DFT results

a free-standing rock-salt (Fm-3m) MgO(110) slab with 3 cation layers (pristine surface) was studied in r²SCAN+rVV10 (remark: not checked against measurements), where its ECoN in cation layer 1 from the surface (mean of both sides) equals 4.0 and its ECoN in cation layer 2 from the surface (mean of both sides) equals 6.0.